DFT results

1. amorphous Hf51Ti35Lu14 oxide: r2SCAN with HSE06's shift (remark: a learned potential made the glass) calculated Tauc gap 4.37 eV, refractive index at 633 nm 2.197
2. amorphous Te44Se32Ge24: r2SCAN with HSE06's shift (remark: a learned potential made the glass; this method failed a lab check: Tauc gap, between like materials) calculated Tauc gap 0.821 eV
3. amorphous Ta2O5–BaO–Bi2O3 (40 mol% Ta2O5, 40 mol% BaO, 20 mol% Bi2O3): r2SCAN with HSE06's shift (remark: a learned potential made the glass) calculated Tauc gap 4.17 eV, refractive index at 633 nm 2.068
4. amorphous La17Te83 oxide: r2SCAN with HSE06's shift (remark: a learned potential made the glass) calculated Tauc gap 3.57 eV, refractive index at 633 nm 2.116
5. amorphous SiO0.44N1.04: r2SCAN with HSE06's shift (remark: a learned potential made the glass) calculated Tauc gap 5.00 eV, refractive index at 633 nm 1.899
6. amorphous SiO2–K2O–Al2O3 (77.3 mol% SiO2, 18.4 mol% K2O, 4.3 mol% Al2O3): r2SCAN with HSE06's shift (remark: a learned potential made the glass) calculated Tauc gap 6.22 eV, refractive index at 633 nm 1.502
7. amorphous Sb32Ge25Ga13S30: r2SCAN with HSE06's shift (remark: a learned potential made the glass; this method failed a lab check: Tauc gap, between like materials) calculated Tauc gap 0.605 eV
8. amorphous S48Sb40Te12: r2SCAN with HSE06's shift (remark: a learned potential made the glass; this method failed a lab check: Tauc gap, between like materials) calculated Tauc gap 1.35 eV
9. amorphous Se85Te10As5: r2SCAN with HSE06's shift (remark: a learned potential made the glass; this method failed a lab check: Tauc gap, between like materials) calculated Tauc gap 1.30 eV
10. amorphous Se89As11: r2SCAN with HSE06's shift (remark: a learned potential made the glass; this method failed a lab check: Tauc gap, between like materials) calculated Tauc gap 1.43 eV
11. amorphous La0.7Zr0.3ON0.43: r2SCAN with HSE06's shift (remark: a learned potential made the glass) calculated Tauc gap 3.16 eV, refractive index at 633 nm 2.319
12. amorphous Te39Se27As23In11: r2SCAN with HSE06's shift (remark: a learned potential made the glass; this method failed a lab check: Tauc gap, between like materials) calculated Tauc gap 0.834 eV
13. amorphous Al0.4Si0.3Y0.3O1.14N0.34: r2SCAN with HSE06's shift (remark: a learned potential made the glass) calculated Tauc gap 4.92 eV, refractive index at 633 nm 1.829
14. amorphous As48Te32Ge20: r2SCAN with HSE06's shift (remark: a learned potential made the glass; this method failed a lab check: Tauc gap, between like materials) calculated Tauc gap 0.706 eV
15. amorphous Se29Sb25Te25Ge21: r2SCAN with HSE06's shift (remark: a learned potential made the glass; this method failed a lab check: Tauc gap, between like materials) calculated Tauc gap 0.751 eV
16. amorphous Ta2O5–Bi2O3 (74 mol% Ta2O5, 26 mol% Bi2O3): r2SCAN with HSE06's shift (remark: a learned potential made the glass) calculated Tauc gap 4.28 eV, refractive index at 633 nm 2.220